Computed values

Compound, Symmetry, System, Method, Remark, Result
Rh3Co4, "R-3m, #166", "(11-20)-oriented surface, thickness t = 6.5 Å", DFT (r2SCAN), doubtful, DOS spin polarization near EF -64.60 %
Mg2Sc2Ir4B, "I4/mmm, #139", "(101)-oriented surface, thickness t = 4.7 Å", GAM, doubtful: it includes the strain energy of another functional's geometry, γ_surf 1.64 J m⁻²